Computed values

TaI2Cl2 (Immm, orthorhombic), sulfur at the chlorine position (SCl) / DFT-HSE06 / transition level above valence band (+1/0) 0.41 eV / transition level below conduction band (+1/0) 1.59 eV / transition level above valence band (0/-1) 1.17 eV / transition level below conduction band (0/-1) 0.83 eV
Sc2Rh5ZnB2 (P4/mbm, tetragonal), (100) face, RhZn-terminated, with Rh beneath / DFT-r2SCAN / work function 3.85 eV